Cr₂AlY₂F₁₅ (space group R3̄c), (101̄10) face | the study of adsorption in HSE06+D4 (starting from r2SCAN's structures) | adsorption energy of CO by HSE06+D4: -1.08 eV
TcNi₄Mg₁₄LiO₂₀ (space group P2₁/m), (001) face | the study of adsorption in HSE06+D4 (starting from r2SCAN's structures) | adsorption energy of CO by HSE06+D4: -1.36 eV | adsorption energy of H2O by HSE06+D4: -0.69 eV | adsorption energy of CO less that of H2O by HSE06+D4: -0.67 eV
PtNiCs₄As₄ (space group Pnnm), (100) face | the study of adsorption in HSE06+D4 (starting from r2SCAN's structures) | adsorption energy of CO by HSE06+D4: -0.76 eV
ZnCu₂SiSe₂S₂ (space group C2), (100) face, slab: large | the study of adsorption in HSE06+D4 (starting from r2SCAN's structures) | adsorption energy of CO by HSE06+D4: -0.69 eV
ZrIn₃Sc₂CuNa₄S₁₂ (space group C2/m), (001) face, slab: large | the study of adsorption in HSE06+D4 (starting from r2SCAN+rVV10's structures) | adsorption energy of CO by HSE06+D4: -0.91 eV
AlZn₄CuS₆ (space group C2), (101) face, slab: large | the study of adsorption in HSE06+D4 (starting from r2SCAN's structures) | adsorption energy of CO by HSE06+D4: -0.84 eV
MnF2 (space group Fm-3m), (111) surface | the study of adsorption in HSE06+D4 (starting from r2SCAN's structures) | adsorption energy of CO by HSE06+D4: -0.36 eV
Hf₂Ag₅F₁₃ (space group P1̄), (011) face | the study of adsorption in HSE06+D4 (starting from r2SCAN+rVV10's structures) | adsorption energy of CO by HSE06+D4: -0.81 eV
barium manganese tantalate (space group P3̄m1), (0001) face, slab: large | the study of adsorption in HSE06+D4 (starting from r2SCAN's structures) | adsorption energy of CO by HSE06+D4: -0.60 eV
SiB3 (space group Imma), (110) surface | the study of adsorption in HSE06+D4 (starting from r2SCAN's structures) | adsorption energy of CO by HSE06+D4: -1.48 eV
honeycomb lithium iridate, (001) face, slab: large | the study of adsorption in HSE06+D4 (starting from r2SCAN's structures) | adsorption energy of CO by HSE06+D4: -1.11 eV
VNb₂Ba₃O₉ (space group P3̄m1), (011̄2) face, slab: large | the study of adsorption in HSE06+D4 (starting from r2SCAN's structures) | adsorption energy of CO by HSE06+D4: -1.05 eV
OsGaPdAsTe₂ (space group P2₁/c), (100) face, slab: large | the study of adsorption in HSE06+D4 (starting from r2SCAN's structures) | adsorption energy of CO by HSE06+D4: -0.94 eV
ZnBeTe2 (space group I-42d), (102) surface, slab: large | the study of adsorption in HSE06+D4 (starting from r2SCAN's structures) | adsorption energy of CO by HSE06+D4: -0.88 eV
CoZnS₂ (space group I4̄2d), (110) face, slab: large | the study of adsorption in HSE06+D4 (starting from r2SCAN+rVV10's structures) | adsorption energy of CO by HSE06+D4: -0.92 eV